Simulation summary

Crystal	Symmetry	Case	Theory	Net magnetic moment [μB per atom]
RuTiO4	Cmmm	-	LDA	0.14
cobalt tantalate (CoTa2O6)	P42/mnm	FM ordering	revTPSS	0.33
ZrCrMnOs	I-4m2	constrained to the ZrMoMnOs lattice	GGA-PBE	0.00
MnPtAs	F-43m	spins ferromagnetic	GGA-PBE	1.34